Simulation summary

1. H-terminated Si0.5Ge0.5(100)-(2×1) with one H per dimer atom, etch step (*Ge)(*Si)GeF2 + HF(g) → (*Si)GeF3 + *GeH (HF breaking the Ge-Ge back bond; once the site has reacted with 1 HF), at the Ge that starts bonded to F at 1.75, F at 1.77, Si at 2.39 and Ge at 2.43 Å, whose 2.43 Å bond breaks, 1.22 nm² cell: transition-state theory on RPBE//r2SCAN+rVV10 (remark: r2SCAN+rVV10 missed its lab check on barriers; one random arrangement of the alloy) log10 of the rate of crossing the barrier in s⁻¹ (from the gas at 1 Torr, per free site, 25 °C) -25.7, log10 of the rate of crossing the barrier in s⁻¹ (from the gas at 1 Torr, per free site, 250 °C) -13.4, log10 of the rate of crossing the barrier in s⁻¹ (from the gas at 1 Torr, per free site, 600 °C) -6.8
2. bare m-ZrO2(-111) surface, ligand transfer O* + COF2 → O-COF* + F*, which hands F to a top Zr atom (originally bonded to 6 O), 1.33 nm² cell: r2SCAN+rVV10 (remark: the saddle covers only a later part of the step) Bader charge of the reacting Zr atom at the transition state 2.69 e, Bader charge of the reacting O atom at the transition state -1.29 e, Bader charge of the reacting C atom at the transition state 2.37 e, Bader charge of the reacting F atom at the transition state -0.65 e
3. cubic Y2O3, Si_Y defect, on the Y site with 6 O neighbours at a mean 2.28 Å, net spin 0 μB at charge -1 and 1 μB at charge -2, in a metastable form at charge -2: DFT (r2SCAN) (remark: it has rearranged away from the named sites; one charge would lose its carrier to a band; such barriers missed their lab check, and real ones can be far lower) classical capture barrier from the configuration-coordinate curves (electron capture at charge -1) 0.35 eV
4. clean TiN(100), one impact of a neutral 5 eV F atom, incident along the normal, aimed at a point 0.1 Å from the highest Ti atom, on a line that passes 0.10 Å from Ti 0.2 Å below the top and 0.10 Å from N 2.2 Å below the top, slab at 0 K, depths below the host's highest atom, negative above it: r2SCAN molecular dynamics (remark: one trajectory, not a mean) depth of the projectile (at 1 fs) -2.91 Å, depth of the projectile (at 7.9 fs) -2.28 Å, depth of the projectile (at 14.3 fs) -1.65 Å, depth of the projectile (at 20.6 fs) -1.18 Å, depth of the projectile (at 25.7 fs) -1.35 Å, depth of the projectile (at 35.4 fs) -1.97 Å
5. a shorted capacitor of polar (Pca21) HfO2 (111) between Ru(0001) electrodes, 6 cation planes thick, hcp Ru strained to fit the film, abrupt single-domain model, polarization counted from cubic fluorite, with 1 O removed for each outermost cation at its top interface: r2SCAN+rVV10 (remark: not checked against measurements; such voltages were far off in lab checks, mostly with the wrong sign) built-in voltage (top electron barrier minus bottom, at zero displacement field) -0.40 V
6. self-trapped holes (a peroxide at charge +2) in amorphous In-Ga-Zn oxide (In:Ga:Zn = 2:3:1), on atoms within a few Å of an O site at the top of the valence band, originally bonded to Ga at 1.90 Å, Zn at 1.96 Å, In at 2.09 Å, Fermi level at the conduction band minimum, against the perfect film: DD-PBE0 (remark: a learned potential made the glass; not checked against measurements, and a related check on crystals missed; one site in one model) formation energy (charge +2) 4.05 eV
7. interstitial Zn near the a-SiO2/a-InGaZnO4 interface (model 2), 3.9 Å into the amorphous SiO2 from interface 2, bonded to 3 O at charge +2, unbonded at charge 0: hybrid DFT (HSE06) (remark: one site in one model; one charge is only metastable; not converged with the cell's size; its depth differs with its charge; this method missed its lab check) transition level above valence band of amorphous InGaZnO4 (+2/+1) 4.11 eV, transition level below conduction band of amorphous InGaZnO4 (+2/+1) -1.49 eV, transition level above valence band of amorphous SiO2 (+2/+1) 5.05 eV, transition level below conduction band of amorphous SiO2 (+2/+1) 2.42 eV, transition level above valence band of amorphous InGaZnO4 (+2/0) 3.77 eV, transition level below conduction band of amorphous InGaZnO4 (+2/0) -1.15 eV
8. tetragonal (P42/nmc) ZrO2:Sc with Sc at a cation-site fraction of 12.5% and compensating V_O at an O-site fraction of 3.12%, clamped to the polar phase's (111) plane at -2% biaxial strain, in its own lowest orientation, one quasi-random Zr28Sc4O62 cell: r2SCAN+rVV10 (remark: this method missed its lab check) mean static permittivity (at fixed strain) 33.3, static permittivity normal to the film (at fixed strain, with its fourfold axis at about 55° to the film's normal) 36.1, lowest principal static permittivity (at fixed strain) 20.7, middle principal static permittivity (at fixed strain) 38.6, highest principal static permittivity (at fixed strain) 40.7
9. reaction Ru(dmbd)(CO)3* → Ru(dmbd)(CO)2* + CO* on Ru(10-15), dmbd: 2,3-dimethylbutadiene: optB88-vdW//rev-vdW-DF2 (remark: this method puts whole depositions too far uphill; a bond is so stretched that an adsorbate may be little more than its pieces) reaction energy (each species adsorbed separately) -1.04 eV
10. amorphous multicomponent oxide with In, Ga and Zn cations in a mole ratio of 2:1:2, In atom (bonded to 5 O and 1 H; to 5 O without the defect; 2.03 Å from the defect) at interstitial H (charge -1; as H on metal; nearest metals In at 1.8 Å, In at 2.0 Å, Zn at 2.4 Å, Zn at 2.7 Å and In at 3.2 Å): LAK on r2SCAN geometries (remark: such values missed their lab check, which had only other elements; a learned potential made the glass; usually not the lowest form at this charge) quadrupole coupling C_Q of ¹¹⁵In -83 MHz
11. ordered In0.25Al0.75As [P-43m], O_As defect, an ordered alloy: DD-RSH-CAM (remark: this method missed its lab check) highest stable charge 1 e, lowest stable charge -1 e
12. the reaction cyclo[CH2CH2CHCHCH]* → CpH* + H* on Al/Ru-terminated RuAl(110): RPBE//rev-vdW-DF2 activation barrier from the adsorbed reactant 0.23 eV
13. the reaction CH3CH2I* → CH3CHI* + H* on Mo(110) precovered with 10.7 F per nm², 1.12 nm² cell: r2SCAN+rVV10//rev-vdW-DF2 (remark: the same calculation in rev-vdW-DF2 missed its lab check on clean surfaces' barriers; the layer has a lower arrangement that the search missed; the layer rearranges into a higher form than its reference, and a lower one may exist) activation barrier from the adsorbed reactant 1.22 eV
14. gaseous c-C4H6F2, name: 1,1-difluorocyclobutane: G0W0@ωB97X-D3(BJ)//ωB97X-D3(BJ) binding energy of occupied level 1 (counted from the highest, with levels of like energy grouped) 11.7 eV, binding energy of occupied level 2 (counted from the highest, with levels of like energy grouped) 12.6 eV, binding energy of occupied level 3 (counted from the highest, with levels of like energy grouped) 12.6 eV, binding energy of occupied level 4 (counted from the highest, with levels of like energy grouped) 13.0 eV, binding energy of occupied level 5 (counted from the highest, with levels of like energy grouped) 14.3 eV, binding energy of occupied level 6 (counted from the highest, with levels of like energy grouped) 14.6 eV
15. O interstitial near the Ge(001) interface with Al2O3, 0.5 Å into the Ge from interface 2, the lower (001) face of Ge against Al2O3, bonded to 3 Ge at charge 0, bonded to 1 Al + 2 Ge at charge -2, Fermi level at the VBM of Ge, against O2 molecules: DFT (r2SCAN) (remark: one site in one model; includes a wider rearrangement of the stack; the defect moves or rebonds away from this site; not converged with the cell's size; not checked against measurements) formation energy (charge -1) -1.45 eV
16. CH3CH2CH2CH3* → CH3CH2CH2CH2* + H*, Al/Cu-terminated η2-CuAl(001), axes b < c < a: RPBE//rev-vdW-DF2 (remark: not checked against measurements) reaction energy (each species adsorbed separately) 0.09 eV
17. amorphous ternary oxide containing indium and zinc in a mole ratio of 1 to 1, In atom (bonded to 5 O and 1 H; to 6 O without the defect; 1.98 Å from the defect) at interstitial H (charge -1; as H on metal; nearest metals In at 1.9 Å, In at 2.0 Å, In at 2.6 Å, In at 3.2 Å and In at 3.5 Å): LAK on r2SCAN geometries (remark: such values missed their lab check, which had only other elements; a learned potential made the glass; usually not the lowest form at this charge) quadrupole coupling C_Q of ¹¹⁵In 235 MHz
18. clean Cu(110) + 8.4 Br/nm², recoil ejection of Br from the surface, kick along the outward normal to the Br atom, which has 5 Br-Cu bonds to the surface and lies 0.16 Å below the highest atom, 0.72 nm² cell at 0 K: r2SCAN molecular dynamics (remark: not checked against measurements) outward kinetic energy left to the Br once it has escaped (estimated after a recoil of 3.331 eV) 0.20 eV, outward kinetic energy left to the Br once it has escaped (estimated after a recoil of 4.234 eV) 1.15 eV
19. hexagonal GeO2, S_O defect, net spin 0 μB at charge +2 and 1 μB at charge +1, in a metastable form at charge +2: DFT (r2SCAN) (remark: the same atoms are lower as another defect; one vibration describes it poorly; such values missed their lab check) effective phonon energy (charge +2, along the +2/+1 configuration coordinate) 31 meV, Huang Rhys factor (charge +1, from the geometry of charge +2) 180, effective phonon energy (charge +1, along the +2/+1 configuration coordinate) 15 meV
20. ZnTe [F-43m], Pt on Zn's site: r2SCAN+rVV10 with HSE06 band edges (remark: spin-orbit coupling matters here, and is left out; less sure for a partly filled d or f shell) transition level above valence band (0/-1) 1.06 eV, transition level below conduction band (0/-1) 1.27 eV, transition level above valence band (-1/-2) 1.74 eV, transition level below conduction band (-1/-2) 0.59 eV
21. clean gold (111) surface, ordered monolayer of the carboxylic acid C7HF5O2 (R-COOH → RCOO* + ½ H2, R = pentafluorophenyl), 3.43 molecules per nm², 2 per cell: BEEF-vdW on rev-vdW-DF2 geometries (remark: this kind of calculation missed its lab check; such changes were mostly too negative; without the herringbone reconstruction) change in work function on coating 1.09 eV
22. O on C's site near the interface of nitrided SiO2 on the polar faces of 4H-SiC, 0.9 Å into the 4H-SiC from interface 1, the Si face, (0001), of 4H-SiC against nitrided SiO2: HISS (remark: one site in one model; the same calculation in HSE06 missed its lab check) transition level above valence band of 4H-SiC (+2/+1) 2.17 eV, transition level above valence band of 4H-SiC (+1/0) 2.45 eV
23. amorphous In-Ga-Zn oxide (In:Ga:Zn = 1:2:1), O atom (bonded to 1 In, 1 Ga and 1 Zn at 1.85 to 2.18 Å), defect-free, quenched sample 8: DFT (r2SCAN) (remark: such values missed their lab check; a learned potential made the glass) quadrupole coupling C_Q of ¹⁷O 6.09 MHz, field-gradient asymmetry η 0.78
24. Al(CH3)ClF/D0_23-ZrAl3(110) (Al-terminated): RPBE//rev-vdW-DF2 (remark: the same calculation in rev-vdW-DF2 missed its lab check) adsorption energy (negative if bound) -1.26 eV, formation energy (against Al(s), CH4(g), HCl(g), HF(g) and H2(g)) -2.92 eV
25. Al [Fm-3m], randomly distributed Co_Al substitutional defects, 2.9 per 100 lattice sites, begun with parallel moments, atoms at rest, averaged over directions, two spin channels in parallel: LDA + Kubo-Greenwood on PBEsol geometries (remark: spin mixing could raise it) residual resistivity 9.0 μΩ cm, residual resistivity per defect concentration 3.1 μΩ cm per % of sites
26. gaseous AlH2(NEtMe), name: (ethylmethylamido)dihydridoaluminium: binary-encounter-Bethe (BEB) theory on G0W0 levels//ωB97X-D3(BJ) (remark: not checked against measurements) total electron-impact ionization cross section at 70 eV 15.3 Å², total electron-impact ionization cross section at 100 eV 14.7 Å², total electron-impact ionization cross section at 200 eV 11.4 Å², total electron-impact ionization cross section at 500 eV 6.54 Å², total electron-impact ionization cross section at 1000 eV 3.93 Å²
27. gaseous YCl3(py), name: trichloro(pyridine)yttrium: PBE0-D3(BJ)//ωB97X-D3(BJ) (remark: not checked against measurements) vertical ionization energy 10.02 eV, adiabatic ionization energy 9.41 eV, vertical electron affinity 1.02 eV, adiabatic electron affinity 1.53 eV, anion vertical detachment energy 1.89 eV
28. the gas-phase protolysis Hf(CH3O)(OH)3 + H2O → Hf(OH)4 + CH3OH: ωB97M-V//ωB97X-D3(BJ) (remark: this method missed its lab check on transition metals' reaction enthalpies) reaction enthalpy at 298 K 7.5 kJ/mol, Gibbs energy of reaction at 100 °C and 1 bar 5.1 kJ/mol, Gibbs energy of reaction at 200 °C and 1 bar 3.4 kJ/mol, Gibbs energy of reaction at 300 °C and 1 bar 1.5 kJ/mol, Gibbs energy of reaction at 400 °C and 1 bar -0.6 kJ/mol
29. titanium carbide TiC [Fm-3m], iodine trapped by the carbon vacancy, I next to 6 Ti and 12 C: PBEsol on rescaled r2SCAN geometries (remark: not checked against measurements; the small cell strains the interstitial, raising its energy; the small cell strains the trapped impurity, raising its energy) binding energy of interstitial I to the vacancy (positive if they attract, without zero-point energy) 3.59 eV, binding energy of interstitial I to the vacancy (positive if they attract, with zero-point energy from r2SCAN) 3.59 eV
30. zircon-type ZrSiO4, (V_O + La_Zr) complex, charge -2, spin 1/2, about Cs symmetry, nucleus: O with 1 Si at 1.72 Å and 2 Zr at 2.08 to 2.21 Å, 4.37 Å from the atom with the most spin, mean of 2 alike: hybrid DFT (HSE06) principal ¹⁷O hyperfine value (smallest in size) -19.5 MHz, principal ¹⁷O hyperfine value (middle in size) -19.9 MHz, principal ¹⁷O hyperfine value (largest in size) -25.3 MHz, core-polarization part of the isotropic ¹⁷O hyperfine coupling 0.87 MHz
31. interstitial F in amorphous Ga-Zn oxide (Ga:Zn = 1:1), at a site where it rests at charge -1 as a fluoride ion, with F bonded to Zn at 1.94 Å, Zn at 1.99 Å, Fermi level at the conduction band minimum, against ½F2: HSE06 (relaxed in HSE06) (remark: a learned potential made the glass; not checked against measurements; one site in one model; includes a lasting rearrangement of the glass) formation energy (charge -1) -3.73 eV
32. zinc-blende GaAs [F-43m], Si on Ga's site next to Zn on Ga's site, charge 0, atom: Zn with 4 As at 2.43 to 2.48 Å, part of the defect: r2SCAN ΔSCF (remark: such values missed their lab check, which had only other elements; one k-point can split like atoms by about 0.3 eV) core-level Zn 2p binding-energy shift (relative to Zn on Ga's site at charge -1) 0.29 eV, initial-state part of the Zn 2p shift (relative to Zn on Ga's site at charge -1) 0.29 eV, final-state (screening) part of the Zn 2p shift (relative to Zn on Ga's site at charge -1) 0.00 eV